DFT results

Within LDA, the polar Pca2₁ phase of ZrO2 with 12.5 cat.% Gd and compensating vacancies on 3.12% of O sites (stress-free, Zr28Gd4O62 SQS supercell, one configuration) (remark: not checked against measurements; a more distorted form of the stress-free polar phase is lower) is found to have a Hill bulk modulus of 213 GPa and a Hill shear modulus of 85 GPa.

Within r2SCAN+rVV10, V-doped m-HfO2 (space group P21/c), 12.5% V and 3.12% charge-compensating vacancies on the cation sites (stress-free, Hf27V4O64 SQS supercell, one configuration) (remark: not checked against measurements) is found to have a Hill bulk modulus of 191 GPa and a Hill shear modulus of 85 GPa.

Within PBEsol, polar orthorhombic (Pca21) Hf0.5Zr0.5O2 with Gd on 18.8% of the cation sites and compensating vacancies on 4.69% of the O sites (stress-free, one quasi-random Hf13Zr13Gd6O61 cell) (remark: not checked against measurements; the polar phase is strongly distorted; a more distorted form of the stress-free polar phase is lower) is found to have a Hill bulk modulus of 192 GPa and a Hill shear modulus of 78 GPa.

tetragonal (P42/nmc) Hf0.5Zr0.5O2 co-doped with Al on 6.25% and Gd on 6.25% of the cation sites, with compensating vacancies on 3.12% of the O sites (stress-free, Hf14Zr14Al2Gd2O62 SQS supercell, one configuration) was studied in r2SCAN+rVV10 (remark: not checked against measurements; the tetragonal cell is distorted, and is tetragonal only on average), where its Hill bulk modulus equals 211 GPa and its Hill shear modulus equals 83 GPa.

orthorhombic Pca2₁ HfO2 with Zr on 75% of cation sites, the dopants ordered in consecutive neighbouring cation planes perpendicular to the polar phase's a axis (Zr24Hf8O64 supercell, zero stress) was studied in r2SCAN (remark: not checked against measurements), where its Hill bulk modulus equals 210 GPa and its Hill shear modulus equals 110 GPa.

Within LDA, polar orthorhombic (Pca2_1) Hf0.5Zr0.5O2, Al on 6.25% of cation sites, Ce on 3.12% of cation sites, compensating O vacancies on 1.56% of O sites (stress-free, Zr15Hf14Al2CeO63 SQS supercell, one configuration) (remark: not checked against measurements) is found to have a Hill bulk modulus of 213 GPa and a Hill shear modulus of 95 GPa.

Within r2SCAN+rVV10, polar orthorhombic (Pca2_1) ZrO2, Al on 6.25% of cation sites, Y on 6.25% of cation sites, compensating O vacancies on 3.12% of O sites (stress-free, Zr28Al2Y2O62 SQS supercell, one configuration) (remark: not checked against measurements; a more distorted form of the stress-free polar phase is lower) is found to have a Hill bulk modulus of 189 GPa and a Hill shear modulus of 85 GPa.

polar orthorhombic (Pca2_1) HfO2, Y on 3.12% of cation sites, Gd on 3.12% of cation sites, compensating O vacancies on 1.56% of O sites (stress-free, Hf30YGdO63 SQS supercell, one configuration) was studied in r2SCAN+rVV10 (remark: not checked against measurements), where its Hill bulk modulus equals 218 GPa and its Hill shear modulus equals 110 GPa.

the polar Pca2₁ phase of HfO2 with 6.25 cat.% Gd and 6.25 cat.% Ta (stress-free, Hf28Gd2Ta2O64 SQS supercell, one configuration) was studied in r2SCAN+rVV10 (remark: not checked against measurements), where its Hill bulk modulus equals 222 GPa and its Hill shear modulus equals 116 GPa.

the polar Pca2₁ phase of ZrO2 with 6.25 cat.% Sc and compensating vacancies on 1.56% of O sites (stress-free, Zr30Sc2O63 SQS supercell, one configuration) was studied in r2SCAN (remark: not checked against measurements), where its Hill bulk modulus equals 203 GPa and its Hill shear modulus equals 100 GPa.

tetragonal (P42/nmc) Hf0.5Zr0.5O2 with Y on 6.25% of the cation sites, compensating vacancies on 1.56% of the O sites and uncompensated vacancies on 1.56% of the O sites (stress-free, one quasi-random Hf15Zr15Y2O62 cell) was studied in r2SCAN+rVV10 (remark: not checked against measurements), where its Hill bulk modulus equals 202 GPa and its Hill shear modulus equals 60 GPa.

the polar Pca2₁ phase of Hf0.5Zr0.5O2 with 6.25 cat.% Ga and 6.25 cat.% Ta (stress-free, Hf14Zr14Ga2Ta2O64 SQS supercell, one configuration) was studied in PBEsol (remark: not checked against measurements), where its Hill bulk modulus equals 198 GPa and its Hill shear modulus equals 100 GPa.